Formula	Symmetry	System	Functional	Remark	Result
PdAu2Sn4	C2/m	(010) surface, 4.2 Å film	r2SCAN	-	nearest-neighbor distance averaged over all atoms 2.687 angstrom; film thickness (nucleus to nucleus) 3.132 angstrom; closest atom–atom distance 2.666 angstrom
Ti5Ru4Cu	P4/m, tetragonal	(101)-oriented surface, 11.1 Å film	r2SCAN	-	nearest-neighbor distance averaged over all atoms 2.524 angstrom; film thickness (nucleus to nucleus) 10.34 angstrom; closest atom–atom distance 2.400 angstrom
CsK2OsO4	I-4m2, tetragonal	(100)-oriented surface, 9.6 Å film	r2SCAN	-	nearest-neighbor distance averaged over all atoms 2.181 angstrom; film thickness (nucleus to nucleus) 8.287 angstrom; closest atom–atom distance 1.792 angstrom
CoPSe	Pca21, orthorhombic	(010)-oriented surface, 11.1 Å film	HSE06	-	nearest-neighbor distance averaged over all atoms 2.235 angstrom; film thickness (nucleus to nucleus) 9.763 angstrom; closest atom–atom distance 2.169 angstrom
Fe3Ir	-	(100)-cut slab, about 8 Å thick ({0001} on the underlying hexagonal axes), with Mn for the outermost Fe	PBEsol	doubtful	nearest-neighbor distance averaged over all atoms 2.465 angstrom; height difference Δz between the highest and lowest atoms 6.049 angstrom; separation between a replacement atom and the closest atom in the rest of the thin film 2.447 angstrom
RaPo3	P4/mbm, tetragonal	(100)-oriented surface, 16.5 Å film	HSE06	-	nearest-neighbor distance averaged over all atoms 3.304 angstrom; film thickness (nucleus to nucleus) 16.12 angstrom; closest atom–atom distance 3.128 angstrom
TaPd3	Pmmn, orthorhombic	(001)-oriented surface, 4.8 Å film	r2SCAN	-	nearest-neighbor distance averaged over all atoms 2.613 angstrom; film thickness (nucleus to nucleus) 3.118 angstrom; closest atom–atom distance 2.573 angstrom
Bi2Sb4SeTe8	C2/m	sheet, 1 layer	r²SCAN+D3(BJ)	-	nearest-neighbor distance averaged over all atoms 3.005 angstrom; height difference Δz between the highest and lowest atoms 7.420 angstrom; lattice parameter along the a axis 4.268 angstrom; unit-cell parameter b 22.21 angstrom